Simulation summary

We ran GGA-PBEsol on HgZn4Te3S2 (space group P1, No. 1) and found that its mean interatomic distance between tellurium and its 4 nearest neighbouring atoms is 2.661 Å.

We ran GGA-PBEsol on Ba6InGaO10 (space group I-42m, No. 121) (+1.5% equibiaxial strain in (001)) and found that its electronic DOS in a window of about ±0.4 eV centered on the Fermi energy is 1.077 states/eV per atom, its strain energy is 2.575 meV/atom and its avg. in-plane stress (+ = tension) is 1.455 GPa.

When B4P2AsSb (space group R3m, No. 160) is calculated with HSE, the theoretical E_g^dir is 2.528 eV.

When SrCdCu4O6 (space group Pmm2, No. 25) is calculated with GGA-PBEsol, the polycrystalline transverse sound velocity is 2.150 km/s and the θ_D from elastic constants is 310.4 K.

When ScNiRh2B2 (space group Cccm, No. 66) is calculated with r²SCAN-L, the atomic volume is 12.0 Å³/atom.

We ran MACE-MPA-0 (machine-learned potential) on TlCdInI6 (space group P312, No. 149) and found that its formation enthalpy is -0.71 eV atom⁻¹.

We ran HSEsol on Zr6Nb (space group R-3, No. 148) and found that its electronic DOS in a window of about ±0.2 eV centered on the Fermi energy is 1.054 states/eV per atom.

When FrBe2BO3F2 (space group R32, No. 155) (-2% equibiaxial strain in (0001)) is calculated with r²SCAN, the lattice parameter a is 4.374 Å, the c-axis length is 22.54 Å, the theoretical density is 4.507 g cm⁻³, the average nearest-neighbour interatomic distance is 1.624 Å, the shortest bond length from Fr to its first coordination sphere is 3.015 Å and the maximum first-shell bond length around francium is 3.015 Å.

When Rb2TlInO4 (space group P2/m) (-1% biaxial strain in the (010) plane) is calculated with r²SCAN+D3(BJ)-ATM, the atomic volume is 15.8 Å³/atom.

When Ba2SrSeO6 (space group Fm-3m, No. 225) is calculated with r²SCAN+D3(BJ)-ATM, the formation enthalpy is -2.37 eV atom⁻¹.

We ran HSEsol on PbBi2TiO6 (space group R3, No. 146) and found that its theoretical VBM–CBM gap is 2.94 eV.

When Ag3Pd (space group Pm-3m) (on the lattice of Ag3Cu) is calculated with r²SCAN (remark: doubtful), the electronic DOS in a window of about ±0.2 eV centered on the Fermi energy is 0.242 states/eV per atom and the mean Fermi velocity ⟨v_F⟩ is 10.01 10⁵ m/s.